DFT results

Crystal & Case & Method & Remark & Mean O 1s ΔBE (initial state, same atoms, defective minus defect-free) [eV] \\
\hline
amorphous In-Ga oxide (In:Ga = 1:5) & 14 O atoms (those within 4 Å of the defect) at an O vacancy (charge +2; the missing O was bonded to 3 Ga; nearest metals Ga at 1.9 Å, Ga at 1.9 Å, Ga at 2.0 Å, Ga at 3.5 Å and Ga at 3.6 Å) & r2SCAN & not checked against measurements; a learned potential made the glass; without the cell's charged background, about 0.2 eV higher per unit of positive charge & 0.13 \\
a-InZnO (In:Zn = 1:5) & 11 O atoms (those within 4 Å of the defect) at an O vacancy (charge +2; the missing O was bonded to 4 Zn; nearest metals Zn at 1.9 Å, Zn at 1.9 Å, Zn at 2.1 Å, Zn at 2.3 Å and Zn at 3.4 Å) & r2SCAN & not checked against measurements; a learned potential made the glass; includes a lasting rearrangement of the glass; without the cell's charged background, about 0.2 eV higher per unit of positive charge & 0.21 \\
amorphous In-Ga-Zn oxide (In:Ga:Zn = 5:1:6) & 12 non-hydroxyl O atoms (those within 4 Å of the defect) at interstitial H (charge +1; as a hydroxyl; nearest metals Zn at 2.4 Å, Ga at 2.6 Å, Zn at 2.6 Å, Zn at 2.7 Å and In at 2.8 Å) & r2SCAN & not checked against measurements; a learned potential made the glass; without the cell's charged background, about 0.2 eV higher per unit of positive charge & 0.10 \\
In-Ga-Zn oxide (amorphous, 1:4:1 metal atomic ratio) & 12 O atoms (those within 4 Å of the defect) at an O vacancy (charge 0; the missing O was bonded to 2 Ga and 1 Zn; nearest metals Ga at 1.5 Å, Ga at 1.6 Å, Zn at 2.2 Å, Zn at 3.6 Å and Zn at 3.6 Å) & r2SCAN & not checked against measurements; a learned potential made the glass & 0.07 \\
amorphous In-Ga oxide (In:Ga = 2:1) & 13 non-hydroxyl O atoms (those within 4 Å of the defect) at interstitial H (charge -1; as a hydroxyl; nearest metals Ga at 2.5 Å, In at 2.6 Å, In at 2.7 Å, Ga at 2.8 Å and In at 3.5 Å) & r2SCAN & not checked against measurements; a learned potential made the glass; it may ionize in a larger cell; metals trap two of the electrons, and in HSE06 such forms are almost never as stable as charge +1; without the cell's charged background, about 0.2 eV higher per unit of positive charge & -0.13 \\
amorphous Ga2O3 & 16 O atoms (those within 4 Å of the defect) at an O vacancy (charge +2; the missing O was bonded to 3 Ga; nearest metals Ga at 1.7 Å, Ga at 2.1 Å, Ga at 2.8 Å, Ga at 3.1 Å and Ga at 3.6 Å) & r2SCAN & not checked against measurements; a learned potential made the glass; includes a lasting rearrangement of the glass; without the cell's charged background, about 0.2 eV higher per unit of positive charge & 0.52 \\
amorphous Ga-Zn oxide (Ga:Zn = 5:1) & 14 non-hydroxyl O atoms (those within 4 Å of the defect) at interstitial H (charge -1; as a hydroxyl; nearest metals Ga at 2.4 Å, Zn at 2.5 Å, Zn at 2.5 Å, Ga at 2.6 Å and Ga at 2.7 Å) & r2SCAN & not checked against measurements; a learned potential made the glass; metals trap two of the electrons; includes a lasting rearrangement of the glass; without the cell's charged background, about 0.2 eV higher per unit of positive charge & 0.04 \\
In-Ga-Zn oxide (amorphous, 4:1:1 metal atomic ratio) & 12 non-hydroxyl O atoms (those within 4 Å of the defect) at interstitial H (charge +1; as a hydroxyl; nearest metals Ga at 2.7 Å, In at 2.7 Å, In at 2.8 Å, In at 2.9 Å and In at 3.0 Å) & r2SCAN & not checked against measurements; a learned potential made the glass; includes a lasting rearrangement of the glass; without the cell's charged background, about 0.2 eV higher per unit of positive charge & 0.13 \\
a-InZnO (In:Zn = 1:1) & 12 non-hydroxyl O atoms (those within 4 Å of the defect) at interstitial H (charge -1; as a hydroxyl; nearest metals Zn at 2.6 Å, Zn at 2.6 Å, In at 2.7 Å, In at 2.7 Å and Zn at 3.0 Å) & r2SCAN & not checked against measurements; a learned potential made the glass; it may ionize in a larger cell; metals trap two of the electrons, and in HSE06 such forms are almost never as stable as charge +1; includes a lasting rearrangement of the glass; without the cell's charged background, about 0.2 eV higher per unit of positive charge & -0.05 \\
In-Ga-Zn oxide (amorphous, 1:3:6 metal atomic ratio) & 10 O atoms (those within 4 Å of the defect) at interstitial H (charge -1; as H on metal; nearest metals Zn at 1.6 Å, Zn at 1.9 Å, Zn at 2.7 Å, Ga at 2.9 Å and Zn at 3.3 Å) & r2SCAN & not checked against measurements; a learned potential made the glass; usually not the lowest form at this charge; includes a lasting rearrangement of the glass; without the cell's charged background, about 0.2 eV higher per unit of positive charge & -0.12 \\
amorphous In-Ga-Zn oxide (In:Ga:Zn = 1:2:1) & 12 non-hydroxyl O atoms (those within 4 Å of the defect) at interstitial H (charge -1; as a hydroxyl; nearest metals Zn at 2.3 Å, Ga at 2.6 Å, In at 2.7 Å, In at 2.7 Å and In at 2.8 Å) & r2SCAN & not checked against measurements; a learned potential made the glass; metals trap two of the electrons, and in HSE06 such forms are almost never as stable as charge +1; includes a lasting rearrangement of the glass; without the cell's charged background, about 0.2 eV higher per unit of positive charge & 0.04 \\
In-Ga-Zn oxide (amorphous, 1:1:4 metal atomic ratio) & 19 O atoms (those within 4 Å of the defect) at an O vacancy with one H 3.6 Å away (charge -1; as H on metal; the missing O was bonded to 2 In and 2 Zn; the metals nearest to the vacant site are In at 1.8 Å, In at 2.1 Å, Zn at 2.3 Å, Zn at 2.4 Å and In at 3.5 Å) & r2SCAN & not checked against measurements; a learned potential made the glass; it may ionize in a larger cell; metals trap two of the electrons, and in HSE06 such forms are almost never as stable as charge +1; without the cell's charged background, about 0.2 eV higher per unit of positive charge & -0.10 \\